DFT results

| compound | space group | system | theory | remark | result |
|---|---|---|---|---|---|
| non-crystalline In-Ga oxide of metal composition In:Ga = 2:1 | - | Ga atom (neighbours O at 1.83, 1.83 and 1.84 Å; H at 1.57 Å; nearest metal In at 3.21 Å; 1.58 Å from the defect) at interstitial H (charge -1; as H on metal; nearest metals Ga at 1.6 Å, In at 2.1 Å, In at 2.6 Å, In at 3.2 Å and In at 3.5 Å) | r2SCAN ΔSCF | not checked against measurements; a learned potential made the glass; usually not the lowest form at this charge; without the cell's charged background, about 0.2 eV higher per unit of positive charge | core-level Ga 2p binding-energy shift (relative to its element's mean in the defect-free film) -0.42 eV |
| non-crystalline Ga-Zn oxide of metal composition Ga:Zn = 1:2 | - | Ga atom (neighbours O at 1.83, 1.85, 1.86 and 2.01 Å; nearest metal Zn at 3.15 Å; 3.86 Å from the defect) at an O vacancy (charge +2; the missing O was bonded to 1 Ga and 2 Zn; nearest metals Ga at 1.9 Å, Zn at 2.6 Å, Zn at 3.0 Å, Ga at 3.0 Å and Zn at 3.6 Å) | HSE06 ΔSCF on r2SCAN geometries | not checked against measurements; a learned potential made the glass; without the cell's charged background, about 0.2 eV higher per unit of positive charge | core-level Ga 2p binding-energy shift (relative to its element's mean in the defect-free film) -0.35 eV |
| amorphous multicomponent oxide with In, Ga and Zn cations in a mole ratio of 2:1:3 | - | Ga atom (neighbours O at 1.82, 1.83, 1.87 and 1.88 Å; nearest metal Zn at 3.15 Å), sample 7, generated by quenching, no defect introduced | LAK ΔSCF on r2SCAN geometries | not checked against measurements; a learned potential made the glass | core-level Ga 2p binding-energy shift (relative to its element's mean in the defect-free film) -0.08 eV |
| non-crystalline Ga-Zn oxide of metal composition Ga:Zn = 1:1 | - | Ga atom (with a share of the trapped electrons; neighbours O at 1.86, 1.90 and 1.98 Å; nearest metal Zn at 2.44 Å; 3.14 Å from the defect) at an O vacancy holding one H (charge -1; as H on metal; the missing O was bonded to 2 Ga and 1 Zn; nearest metals Zn at 1.7 Å, Ga at 1.9 Å, Zn at 2.5 Å, Zn at 3.0 Å and Ga at 3.1 Å) | LAK ΔSCF on r2SCAN geometries | not checked against measurements; a learned potential made the glass; metals trap two of the electrons; includes a lasting rearrangement of the glass; without the cell's charged background, about 0.2 eV higher per unit of positive charge | core-level Ga 2p binding-energy shift (relative to its element's mean in the defect-free film) -0.67 eV |
| pseudomorphic Al0.25Ga0.75N/GaN(0001) | - | Ga atom (bonded to 1 H at 1.84 Å and 4 N at 1.98 to 2.04 Å; bonded to the added H; 4.2 Å into the Al0.25Ga0.75N from the interface at the Ga face (0001) of GaN) at interstitial H (charge -1; 4.8 Å into the Al0.25Ga0.75N from the interface at the Ga face (0001) of GaN) in a stack | r2SCAN ΔSCF on HSE06 geometries | atoms' shifts narrowly missed their lab check; one small model of the interface; the alloy is an ordered stand-in; includes this model's interface dipole | core-level Ga 2p binding-energy shift (relative to the mean line inside the GaN without the defect) -0.58 eV |
| cubic gallium phosphide | - | mercury-on-gallium substitution (Hg_Ga), charge -1, atom: Ga with 4 P at 2.32 to 2.37 Å, 3.9 Å from the defect | PBEsol ΔSCF on r2SCAN geometries | such values missed their lab check, which had only other elements; one k-point can split like atoms by about 0.3 eV | core-level Ga 2p binding-energy shift (relative to the perfect crystal) -0.33 eV |
| amorphous multicomponent oxide with In, Ga and Zn cations in a mole ratio of 5:1:6 | - | Ga atom (neighbours O at 1.79, 1.81, 1.89 and 1.92 Å; nearest metal Zn at 2.66 Å), sample 6, generated by quenching, no defect introduced | HSE06 ΔSCF on r2SCAN geometries | not checked against measurements; a learned potential made the glass | core-level Ga 2p binding-energy shift (relative to its element's mean in the defect-free film) -0.19 eV |
| non-crystalline In-Ga oxide of metal composition In:Ga = 1:5 | - | metal atom (of those within 4 Å) whose 1s level changes most at an O vacancy (charge +2) | HSE06 ΔSCF on r2SCAN geometries | not checked against measurements; a learned potential made the glass; without the cell's charged background, about 0.2 eV higher per unit of positive charge; some sites include a lasting rearrangement of the glass | core-level Ga 2p binding-energy shift (relative to its element's mean in the defect-free film, mean over 32 sites where that is Ga) 0.43 eV; core-level Ga 2p binding-energy shift (relative to its element's mean in the defect-free film, lowest of 32 sites where that is Ga) -0.81 eV; core-level Ga 2p binding-energy shift (relative to its element's mean in the defect-free film, highest of 32 sites where that is Ga) 1.15 eV; core-level Ga 2p binding-energy shift (relative to its element's mean in the defect-free film, mean over the 28 sites where it's bonded to 4 O) 0.51 eV; core-level Ga 2p binding-energy shift (relative to its element's mean in the defect-free film, mean over the 4 sites where it's bonded to 5 O) -0.11 eV |
| α-Al2O3 | R-3c | Ga on Al's site next to Ge on Al's site, charge +1, atom: Ga with 6 O at 1.87 to 2.10 Å, part of the defect | r2SCAN ΔSCF | such values missed their lab check, which had only other elements | core-level Ga 2p binding-energy shift (relative to Ga on Al's site at charge 0) 0.60 eV; initial-state part of the Ga 2p shift (relative to Ga on Al's site at charge 0) 0.63 eV; final-state (screening) part of the Ga 2p shift (relative to Ga on Al's site at charge 0) -0.03 eV |
| amorphous multicomponent oxide with In, Ga and Zn cations in a mole ratio of 2:1:1 | - | Ga atom (with a share of the trapped electrons; neighbours O at 1.84, 1.96 and 2.04 Å; nearest metal In at 2.66 Å; 1.62 Å from the defect) at an O vacancy with one H 3.4 Å away (charge -1; as H on metal; the missing O was bonded to 3 In and 1 Zn; the metals nearest to the vacant site are Ga at 1.6 Å, In at 1.7 Å, In at 2.4 Å, Zn at 3.0 Å and In at 3.6 Å) | r2SCAN ΔSCF | not checked against measurements; a learned potential made the glass; metals trap two of the electrons, and in HSE06 such forms are almost never as stable as charge +1; without the cell's charged background, about 0.2 eV higher per unit of positive charge | core-level Ga 2p binding-energy shift (relative to its element's mean in the defect-free film) -0.31 eV |
| non-crystalline Ga-Zn oxide of metal composition Ga:Zn = 5:1 | - | Ga atom (with a share of the trapped electrons; neighbours O at 1.92, 1.93 and 1.96 Å; nearest metal Ga at 2.39 Å; 3.39 Å from the defect) at interstitial H (charge -1; as a hydroxyl; nearest metals Ga at 2.5 Å, Ga at 2.5 Å, Ga at 2.5 Å, Zn at 2.6 Å and Ga at 3.2 Å) | LAK ΔSCF on r2SCAN geometries | not checked against measurements; a learned potential made the glass; metals trap two of the electrons; without the cell's charged background, about 0.2 eV higher per unit of positive charge | core-level Ga 2p binding-energy shift (relative to its element's mean in the defect-free film) -0.16 eV |
| amorphous In-Ga-Zn oxide (In:Ga:Zn = 1:4:1) | - | Ga atom (neighbours O at 1.81, 1.84 and 1.91 Å; H at 1.56 Å; nearest metal In at 3.19 Å; 1.56 Å from the defect) at an O vacancy holding two H (charge 0; as two H on metals; the missing O was bonded to 3 Ga; nearest metals Ga at 2.1 Å, Ga at 2.3 Å, Ga at 2.9 Å, Zn at 3.0 Å and Ga at 3.2 Å) | LAK ΔSCF on r2SCAN geometries | not checked against measurements; a learned potential made the glass; includes a lasting rearrangement of the glass | core-level Ga 2p binding-energy shift (relative to its element's mean in the defect-free film) 0.00 eV |
| Al0.25Ga0.75N with SiO2 films on its polar faces | - | Ga atom (bonded to 3 N at 1.92 to 2.01 Å and 1 O at 2.06 Å; 1.6 Å from the defect's centre; 0.7 Å into the Al0.25Ga0.75N from the interface at the metal face (0001) of Al0.25Ga0.75N) at a Ga dangling bond (backed by three N) with added F (charge 0; at the interface at the metal face (0001) of Al0.25Ga0.75N) in a stack | HSE06 ΔSCF | atoms' shifts narrowly missed their lab check; one small model of the interface; the passivant doesn't stay bonded at the defect; the defect has rebonded away from its first site | core-level Ga 2p binding-energy shift (relative to the same atom without the defect) 1.05 eV |
| MgO | Fm-3m | Ga on Mg's site next to interstitial H, charge 0, atom: Ga with 1 H at 1.46 Å and 3 O at 1.93 Å, part of the defect | PBEsol ΔSCF on r2SCAN geometries | such values missed their lab check, which had only other elements | core-level Ga 2p binding-energy shift (relative to Ga on Mg's site at charge +1) -0.86 eV |
| amorphous multicomponent oxide with In, Ga and Zn cations in a mole ratio of 10:1:1 | - | Ga atom (with a share of the trapped electrons; neighbours O at 1.85, 1.90 and 1.94 Å; nearest metal Ga at 2.67 Å; 1.68 Å from the defect) at an O vacancy (charge 0; the missing O was bonded to 2 Ga and 1 Zn; nearest metals Ga at 1.5 Å, Ga at 1.7 Å, Zn at 2.1 Å, Ga at 3.2 Å and In at 3.5 Å) | HSE06 ΔSCF on r2SCAN geometries | not checked against measurements; a learned potential made the glass; it may ionize in a larger cell | core-level Ga 2p binding-energy shift (relative to its element's mean in the defect-free film) -0.81 eV |
| a-HfO2-coated a-InGaZn4O7 | - | Ga atom (bonded to 4 O at 1.83 to 1.88 Å; 3.4 Å from the defect's centre; 4.5 Å into the amorphous InGaZn4O7 from the interface) at N on O's site with added H (charge +6; 4.0 Å into the amorphous InGaZn4O7 from the interface) in a stack | r2SCAN ΔSCF on HSE06 geometries | atoms' shifts narrowly missed their lab check; one small model of the interface; includes a wider rearrangement of the stack; an unsure alignment; atoms move off their sites | core-level Ga 2p binding-energy shift (relative to the mean line inside the amorphous InGaZn4O7 without the defect) 0.18 eV |
| Al2O3 on (0001)-oriented Al0.25Ga0.75N | - | Ga atom (bonded to 3 N at 1.90 to 1.92 Å and 1 F at 1.98 Å; bonded to the added F; 1.2 Å into the Al0.25Ga0.75N from the interface at the Ga face (0001) of Al0.25Ga0.75N) at an O vacancy with added F (charge +1; 0.8 Å into the amorphous Al2O3 from the interface at the Ga face (0001) of Al0.25Ga0.75N) in a stack | HSE06 ΔSCF | atoms' shifts narrowly missed their lab check; one small model of the interface; the glass has partly ordered | core-level Ga 2p binding-energy shift (relative to the mean line inside the Al0.25Ga0.75N without the defect) 1.08 eV |
| non-crystalline InGaZnO4 formed by cooling at 270 kelvin per picosecond | - | metal atom (of those within 4 Å) whose 1s level changes most at interstitial H (charge +1) | HSE06 ΔSCF on r2SCAN geometries | not checked against measurements; a learned potential made the glass; without the cell's charged background, about 0.2 eV higher per unit of positive charge; some sites include a lasting rearrangement of the glass | core-level Ga 2p binding-energy shift (relative to its element's mean in the defect-free film, mean over 14 sites where that is Ga) 0.35 eV; core-level Ga 2p binding-energy shift (relative to its element's mean in the defect-free film, lowest of 14 sites where that is Ga) -0.12 eV; core-level Ga 2p binding-energy shift (relative to its element's mean in the defect-free film, highest of 14 sites where that is Ga) 0.65 eV; core-level Ga 2p binding-energy shift (relative to its element's mean in the defect-free film, mean over the 10 sites where it's bonded to 4 O) 0.38 eV; core-level Ga 2p binding-energy shift (relative to its element's mean in the defect-free film, mean over the 4 sites where it's bonded to 5 O) 0.29 eV; core-level Zn 2p binding-energy shift (relative to its element's mean in the defect-free film, mean over 13 sites where that is Zn) 0.45 eV |
| non-crystalline In-Ga oxide of metal composition In:Ga = 3:1 | - | Ga atom (neighbours O at 1.83, 1.87 and 1.96 Å; H at 1.53 Å; nearest metal In at 3.04 Å; 1.53 Å from the defect) at an O vacancy holding two H (charge 0; as two H on metals; the missing O was bonded to 2 In and 2 Ga; nearest metals Ga at 1.8 Å, In at 2.3 Å, Ga at 2.5 Å, In at 2.6 Å and Ga at 3.5 Å) | HSE06 ΔSCF on r2SCAN geometries | not checked against measurements; a learned potential made the glass | core-level Ga 2p binding-energy shift (relative to its element's mean in the defect-free film) -0.37 eV |
| non-crystalline Ga-Zn oxide of metal composition Ga:Zn = 2:1 | - | Ga atom (with a share of the trapped electrons; neighbours O at 1.82, 1.88 and 1.93 Å; nearest metal Ga at 2.44 Å; 5.41 Å from the defect) at interstitial H (charge -1; as a hydroxyl; nearest metals Ga at 2.4 Å, Zn at 2.5 Å, Zn at 2.7 Å, Ga at 3.2 Å and Ga at 3.2 Å) | r2SCAN ΔSCF | not checked against measurements; a learned potential made the glass; metals trap two of the electrons; without the cell's charged background, about 0.2 eV higher per unit of positive charge | core-level Ga 2p binding-energy shift (relative to its element's mean in the defect-free film) -0.81 eV |
| amorphous multicomponent oxide with In, Ga and Zn cations in a mole ratio of 2:1:2 | - | Ga atom (neighbours O at 1.83, 1.87 and 1.88 Å; H at 1.58 Å; nearest metal In at 3.04 Å; 1.58 Å from the defect) at an O vacancy holding one H (charge -1; as H on metal; the missing O was bonded to 1 Ga and 3 Zn; nearest metals Zn at 1.7 Å, Ga at 2.1 Å, Zn at 2.5 Å, Zn at 2.8 Å and In at 2.8 Å) | r2SCAN ΔSCF | not checked against measurements; a learned potential made the glass; it may ionize in a larger cell; metals trap two of the electrons, and in HSE06 such forms are almost never as stable as charge +1; without the cell's charged background, about 0.2 eV higher per unit of positive charge | core-level Ga 2p binding-energy shift (relative to its element's mean in the defect-free film) -0.27 eV |
| amorphous In-Ga-Zn oxide (In:Ga:Zn = 1:2:1) | - | metal with a share of the trapped electrons at an O vacancy holding one H (charge -1; with two electrons trapped on metals) | HSE06 ΔSCF on r2SCAN geometries | not checked against measurements; a learned potential made the glass; without the cell's charged background, about 0.2 eV higher per unit of positive charge; some sites may ionize in a larger cell; some sites aren't minima in HSE06; some sites include a lasting rearrangement of the glass; most sites are probably less stable than at charge +1 | core-level Ga 2p binding-energy shift (relative to its element's mean in the defect-free film, mean over 21 sites where that is Ga) -0.69 eV; core-level Ga 2p binding-energy shift (relative to its element's mean in the defect-free film, lowest of 21 sites where that is Ga) -1.12 eV; core-level Ga 2p binding-energy shift (relative to its element's mean in the defect-free film, highest of 21 sites where that is Ga) -0.35 eV; core-level In 3d binding-energy shift (relative to its element's mean in the defect-free film, mean over 22 sites where that is In) -0.56 eV; core-level In 3d binding-energy shift (relative to its element's mean in the defect-free film, lowest of 22 sites where that is In) -0.98 eV; core-level In 3d binding-energy shift (relative to its element's mean in the defect-free film, highest of 22 sites where that is In) 0.14 eV |
| non-crystalline In-Ga oxide of metal composition In:Ga = 1:1 | - | Ga atom (with a share of the trapped electrons; neighbours O at 1.93, 1.96 and 2.00 Å; nearest metal In at 2.80 Å; 1.57 Å from the defect) at an O vacancy (charge 0; the missing O was bonded to 3 In and 1 Ga; nearest metals Ga at 1.6 Å, In at 2.1 Å, In at 2.6 Å, In at 2.6 Å and Ga at 3.6 Å) | r2SCAN ΔSCF | not checked against measurements; a learned potential made the glass | core-level Ga 2p binding-energy shift (relative to its element's mean in the defect-free film) -0.09 eV |
| non-crystalline Ga-Zn oxide of metal composition Ga:Zn = 1:5 | - | Ga atom (neighbours O at 1.83, 1.84, 1.84 and 1.89 Å; nearest metal Zn at 2.92 Å), sample 4, generated by quenching, no defect introduced | HSE06 ΔSCF on r2SCAN geometries | not checked against measurements; a learned potential made the glass | core-level Ga 2p binding-energy shift (relative to its element's mean in the defect-free film) -0.02 eV |
| amorphous multicomponent oxide with In, Ga and Zn cations in a mole ratio of 1:1:2 | - | Ga atom (with a share of the trapped electrons; neighbours O at 1.82, 1.87 and 1.91 Å; nearest metal Ga at 2.54 Å; 1.75 Å from the defect) at an O vacancy (charge 0; the missing O was bonded to 2 Ga and 1 Zn; nearest metals Ga at 1.5 Å, Ga at 1.7 Å, Zn at 2.0 Å, Zn at 3.5 Å and Ga at 3.6 Å) | r2SCAN ΔSCF | not checked against measurements; a learned potential made the glass | core-level Ga 2p binding-energy shift (relative to its element's mean in the defect-free film) -0.40 eV |
| non-crystalline In-Ga oxide of metal composition In:Ga = 1:2 | - | Ga atom (with a share of the trapped electrons; neighbours O at 1.88, 1.88 and 1.89 Å; nearest metal In at 2.61 Å; 3.06 Å from the defect) at interstitial H (charge -1; as a hydroxyl; nearest metals Ga at 2.3 Å, In at 2.5 Å, In at 2.5 Å, In at 2.8 Å and Ga at 3.1 Å) | r2SCAN ΔSCF | not checked against measurements; a learned potential made the glass; metals trap two of the electrons, and in HSE06 such forms are almost never as stable as charge +1; includes a lasting rearrangement of the glass; without the cell's charged background, about 0.2 eV higher per unit of positive charge | core-level Ga 2p binding-energy shift (relative to its element's mean in the defect-free film) -0.54 eV |
| Al2O3 on (0001)-oriented GaN | - | Ga atom (bonded to 1 O at 1.89 Å and 3 N at 1.94 to 1.96 Å; 2.6 Å from the defect's centre; 0.9 Å into the GaN from the interface at the Ga face (0001) of GaN) at interstitial H (charge -1; 2.7 Å into the GaN from the interface at the Ga face (0001) of GaN) in a stack | HSE06 ΔSCF | atoms' shifts narrowly missed their lab check; one small model of the interface; the glass has partly ordered | core-level Ga 2p binding-energy shift (relative to the mean line inside the GaN without the defect) -0.15 eV |
| non-crystalline Al2O3 on the (-201) plane of beta-phase Ga2O3 | - | Ga atom (bonded to 5 O at 1.90 to 2.04 Å; 2.2 Å from the defect's centre; 2.3 Å into the β-Ga2O3 from the interface) at an O vacancy (charge +2; 0.8 Å into the β-Ga2O3 from the interface) in a stack | PBEsol ΔSCF on HSE06 geometries | atoms' shifts narrowly missed their lab check; one small model of the interface; the glass has partly ordered; includes a wider rearrangement of the stack | core-level Ga 2p binding-energy shift (relative to the same atom without the defect) 0.84 eV; initial-state part of the Ga 2p shift (relative to the same atom without the defect) 0.90 eV; final-state (screening) part of the Ga 2p shift (relative to the same atom without the defect) -0.06 eV |
| zinc-blende gallium arsenide | F-43m | vacancy-gallium pair (v_As–Ga_As), charge +1, atom: Ga with 3 As at 2.40 to 2.41 Å, 3.6 Å from the defect | PBEsol ΔSCF on r2SCAN geometries | such values missed their lab check, which had only other elements; one k-point can split like atoms by about 0.3 eV | core-level Ga 2p binding-energy shift (relative to the perfect crystal) 0.45 eV |
| Al2SiO5 on (0001)-oriented GaN | - | Ga atom (bonded to 4 N at 1.86 to 1.98 Å; 1.9 Å from the defect's centre; 1.7 Å into the GaN from the interface at the N face (000-1) of GaN) at an N dangling bond (backed by three Ga) (charge -1; 1.1 Å into the GaN from the interface at the N face (000-1) of GaN) in a stack | HSE06 ΔSCF | atoms' shifts narrowly missed their lab check; one small model of the interface | core-level Ga 2p binding-energy shift (relative to the same atom without the defect) -1.01 eV |
| a-Al2O3-coated a-InGaZnO4 | - | Ga atom (bonded to 5 O at 1.91 to 2.01 Å; 3.7 Å from the defect's centre; 0.6 Å into the amorphous InGaZnO4 from the interface) at a Ga vacancy with added 2 H (charge -1; 2.3 Å into the amorphous InGaZnO4 from the interface) in a stack | PBEsol ΔSCF on HSE06 geometries | atoms' shifts narrowly missed their lab check; one small model of the interface; includes a wider rearrangement of the stack; an unsure alignment; the passivant doesn't stay bonded at the defect | core-level Ga 2p binding-energy shift (relative to the same atom without the defect) -0.78 eV; initial-state part of the Ga 2p shift (relative to the same atom without the defect) -0.84 eV; final-state (screening) part of the Ga 2p shift (relative to the same atom without the defect) 0.06 eV |
| amorphous multicomponent oxide with In, Ga and Zn cations in a mole ratio of 1:3:2 | - | nearest metal to an H on metal at an O vacancy holding two H (charge +2) | LAK ΔSCF on r2SCAN geometries | not checked against measurements; a learned potential made the glass; without the cell's charged background, about 0.2 eV higher per unit of positive charge; some sites include a lasting rearrangement of the glass | core-level Ga 2p binding-energy shift (relative to its element's mean in the defect-free film, mean over 7 sites where that is Ga) 0.45 eV; core-level Ga 2p binding-energy shift (relative to its element's mean in the defect-free film, lowest of 7 sites where that is Ga) -0.20 eV; core-level Ga 2p binding-energy shift (relative to its element's mean in the defect-free film, highest of 7 sites where that is Ga) 0.89 eV |